First-principles data

GeIr3Si2Ti3 [P-6, hexagonal] ((0001) in-plane biaxial strain of +2%) was studied in PBE, where its electronic density of states near the Fermi level (within about 0.2 eV) equals 0.869 states/eV per atom.

C2N3Nb5 [R-3m, rhombohedral] ((0001) in-plane biaxial strain of +1.2%) was studied in rSCAN, where its electronic density of states near the Fermi level (within about 0.2 eV) equals 0.425 states/eV per atom.

dinickel germanide (Ni2Ge) [P63/mmc, hexagonal] was studied in LDA, where its electronic density of states near the Fermi level (within about 0.2 eV) equals 0.643 states/eV per atom.

Within LDA, ClFe2P [P4mm, tetragonal] (uniaxially strained by +2% along [110]) is found to have an electronic density of states near the Fermi level (within about 0.2 eV) of 0.790 states/eV per atom, a ⟨vF⟩ of 2.247 10⁵ m/s, a spin polarization near the Fermi level of -28.94 % and a highest spin moment of any atom of 2.013 μ_B.

selenium (Se) [Pbam, orthorhombic] was studied in revPBE, where its electronic density of states near the Fermi level (within about 0.2 eV) equals 0.470 states/eV per atom.

InPb [Pm-3m, cubic] was studied in PBEsol, where its electronic density of states near the Fermi level (within about 0.2 eV) equals 0.486 states/eV per atom, its ⟨vF⟩ equals 13.17 10⁵ m/s, its C11 equals 41.32 GPa, its C12 equals 47.83 GPa and its C44 equals 15.03 GPa.

Within r²SCAN, CMoNNb [P3m1, trigonal] ((0001) in-plane biaxial strain of -2.4%) is found to have an electronic density of states near the Fermi level (within about 0.2 eV) of 0.235 states/eV per atom.

Within r²SCAN, N2NbTi [R-3m, rhombohedral] is found to have an electronic density of states near the Fermi level (within about 0.2 eV) of 0.414 states/eV per atom, a ⟨vF⟩ of 7.289 10⁵ m/s and an energy relative to the Pmm2 phase of -113.6 meV/atom.